First-principles data

r2SCAN+rVV10 predicts that GeSb₂Te₄ [R3m, No. 160] has a computed smallest direct gap of 0.277 eV.